DFT results

We ran HSE06 on Nb<sub>2</sub>BaO<sub>6</sub> [Fddd, no. 70] and found that its formation energy is -2.93 eV atom⁻¹.
We ran r²SCAN+rVV10 on a (001)-oriented PbSrS<sub>4</sub> surface [P4/nbm, no. 125] (against: TiO2) and found that its semilocal ionisation potential IP = E<sub>vac</sub> − E<sub>V</sub> is 3.66 eV and its EA (semi-local DFT) is 2.35 eV.
We ran HSE06 on La2ZnO4 [P42/ncm] and found that its formation energy is -2.88 eV atom⁻¹.
We ran r2SCAN on Sc6Os6Ga17 [Fm-3m] and found that its atomic volume is 16.6 Å3/atom.